formula  system  method  remark  result
a-InGaZnO (In:Ga:Zn = 1:4:1)  In atom (neighbours O at 2.04, 2.15, 2.18 and 2.18 Å; H at 1.80 Å; nearest metal Zn at 2.85 Å; 1.8 Å from the defect) at interstitial H (charge -1; as H on metal; nearest metals In at 1.8 Å, Ga at 2.2 Å, Ga at 2.5 Å, Ga at 2.7 Å and In at 2.8 Å)  LAK on r2SCAN geometries  such values missed their lab check, which had only other elements; a learned potential made the glass; usually not the lowest form at this charge; includes a lasting rearrangement of the glass  quadrupole coupling constant C_Q of ¹¹⁵In -95 MHz; quadrupolar asymmetry parameter η$_Q$ 0.34
the aqueous reaction HOCl + SiH(GeH3)3 → HCl + Si(OH)(GeH3)3  undissociated molecules at 1 mol/L in pure water, no explicit solvent  r2SCAN-D4/SMD//B3LYP-D4  checked against only a few measurements  change in Gibbs energy on reaction at 25 °C -311.4 kJ/mol
low-cristobalite SiO$_2$ (101) facet terminated by single silanols at 4.9/nm²  C atom (in C2H6Al; bonded to 2 H, C and Al) of the adsorbed product of the step O-AlEt2* → O-AlHEt* + CH2=CH2 (earlier: AlEt3 monomer binds at O-H and loses Et as C2H6), coverage 0.61 per nm²  r2SCAN+rVV10  the product may have lower forms  bond distance R(C–H) 1.10 Å; interatomic distance between bonded C atoms 1.54 Å; bond distance R(C–Al) 1.96 Å; vertical position with respect to the top non-H surface atom prior to adsorption 2.2 Å
amorphous In-Ga-O with In:Ga = 1:5  O atom (bonded to 1 In and 2 Ga; 3.16 Å from the defect) at an O vacancy holding one H (charge -1; as H on metal; the missing O was bonded to 1 In and 2 Ga; nearest metals Ga at 1.4 Å, Ga at 1.6 Å, In at 2.4 Å, Ga at 2.9 Å and Ga at 3.4 Å)  r2SCAN  such values missed their lab check; a learned potential made the glass; metals trap two of the electrons, and in HSE06 such forms are almost never as stable as charge +1  ¹⁷O QCC (C_Q) 5.62 MHz; quadrupolar asymmetry parameter η$_Q$ 0.24